Simulation summary

Gd6BiO12 (space group R-3), (21-34) surface, ending in GdO3 over Gd4BiO6 by r2SCAN => E_surf 1.2 J m⁻²
D022 Pd3V (0 0 1) (space group I4/mmm), top layer 2 Pd, then VPd and, on the other side, top layer VPd, then 2 Pd by r2SCAN => average surface energy 1.88 J m⁻², tensile surface stress averaged over both faces and all in-plane directions 1.5 N/m
CdCsP3O9 (space group Pnma), substitutional Li on the Cd site by HSE06 (remark: further charges may be stable) => charge-state transition level (0/−) referenced to the VBM 0.73 eV, charge-state transition level (0/−) under the CBM 5.69 eV
cristobalite-like GeSe2 (space group I-42d), antisite Se on the Ge sublattice by DD-RSH-CAM => charge-state transition level (2+/0) referenced to the VBM 0.96 eV, charge-state transition level (2+/0) under the CBM 2.03 eV, charge-state transition level (0/−) referenced to the VBM 1.83 eV, charge-state transition level (0/−) under the CBM 1.17 eV, charge-state transition level (−/2−) referenced to the VBM 2.22 eV, charge-state transition level (−/2−) under the CBM 0.78 eV
NdTlS2 (space group R-3m), substitutional Co on the Nd site by r²SCAN+rVV10 with HSE06 band edges (remark: further charges may be stable) => number of unpaired non-4f electrons (q = -1) 3, number of unpaired non-4f electrons (q = -2) 2
HT-clinoenstatite MgSiO3, native Si interstitial by r²SCAN with HSE06 band edges (remark: further charges may be stable) => free-to-bound emission linewidth at 300 K (hole capture in charge state 0) 0.80 eV
beta-Sr2SiO4 (space group P2_1/c), substitutional Cl on the O site, 4e site (0.29, 0.0, 0.57) by HSE06 => charge-state transition level (+/−) referenced to the VBM 5.28 eV, charge-state transition level (+/−) under the CBM 1.06 eV
Cd2HgTe2Se (0 1 0) (space group Cmc2_1), top layer HgTe2Se, then 2 Cd, from the bulk band edges by r²SCAN+rVV10 => electron affinity χ 4.9 eV